| Crystal | Case | Functional | Remark | Indium-115 quadrupolar coupling C_Q [MHz] |
|---|---|---|---|---|
| amorphous InGaZnO4 of low density (4.75 g/cm³) | In atom (bonded to 5 O; 3.73 Å from the defect) at interstitial H (charge -1; as H on metal; nearest metals Ga at 1.6 Å, In at 2.6 Å, Zn at 2.7 Å, In at 3.4 Å and Ga at 3.6 Å) | HSE06 on r²SCAN geometries | such values missed their lab check, which had only other elements; a learned potential made the glass; usually not the lowest form at this charge | -171 |